DFT results

Calculations on hexagonal BaCuGa (No. 194) with r2SCAN yield a shear modulus μ of 7 GPa and a Young's modulus (Y) of 19 GPa.
Calculations on rhombohedral In$_{10}$MgS$_8$Se$_8$ (No. 166) with r2SCAN yield a ΔH$_f$ of -0.77 eV atom⁻¹.
With r²SCAN+rVV10, we obtain for rhombohedral RbSbSeTe (No. 160) a net magnetic moment μ of 0.00 μB per atom.
When Mg0.8Fe0.2O (alloy, rock-salt, Fm-3m) is measured, the bulk modulus is 158 GPa (300 K, isothermal, second-order Birch-Murnaghan fit, X-ray diffraction). With r²SCAN+U, we obtain for tetragonal FeMg$_4$O$_5$ (No. 87) a bulk modulus K of 168 GPa.